Calculated properties

At the DD-RSH-CAM with spin-orbit coupling level, kyawthuite (bismuth antimonate) shows a theoretical excess of the least direct gap over the band gap by DD-RSH-CAM of 0.25 eV.

At the DD-RSH-CAM with spin-orbit coupling level, Sn₄TiGe₃O₁₂ (I-42d, No. 122) shows a theoretical excess of the least direct gap over the band gap by DD-RSH-CAM of 0.00 eV.

According to DD-RSH-CAM with spin-orbit coupling, ordered ZnIn₀.₅Ga₀.₅AlSnN₄ (Pc, No. 7) has a theoretical excess of the least direct gap over the band gap by DD-RSH-CAM of 0.00 eV.

At the DD-RSH-CAM with spin-orbit coupling level, SnIr₂TaZrSb (P-4m2, No. 115) shows a theoretical excess of the least direct gap over the band gap by DD-RSH-CAM of 0.46 eV.

At the DD-RSH-CAM with spin-orbit coupling level, SrMg2AlN3 (Pnnm) shows a theoretical excess of the least direct gap over the band gap by DD-RSH-CAM of 0.00 eV.

According to DD-RSH-CAM with spin-orbit coupling, cadmium telluride (P6₄22, No. 181) has a theoretical excess of the least direct gap over the band gap by DD-RSH-CAM of 0.05 eV.

According to DD-RSH-CAM, Mg2SiO4 (Fd-3m) has a theoretical excess of the least direct gap over the band gap by DD-RSH-CAM of 0.03 eV.

At the DD-RSH-CAM with spin-orbit coupling level, GeSi3C4 (Pmn21) shows a theoretical excess of the least direct gap over the band gap by DD-RSH-CAM of 0.27 eV.

At the DD-RSH-CAM level, geikielite (MgTiO3) (R-3) shows a theoretical excess of the least direct gap over the band gap by DD-RSH-CAM of 0.02 eV.

According to DD-RSH-CAM with spin-orbit coupling, GeOsSe (Pmn2₁, No. 31) has a theoretical excess of the least direct gap over the band gap by DD-RSH-CAM of 0.43 eV.

According to DD-RSH-CAM with spin-orbit coupling, Al₃BaLiN₄ (P4₂/m, No. 84) has a theoretical excess of the least direct gap over the band gap by DD-RSH-CAM of 0.11 eV.

According to DD-RSH-CAM with spin-orbit coupling, smithsonite (zinc carbonate) has a theoretical excess of the least direct gap over the band gap by DD-RSH-CAM of 0.85 eV.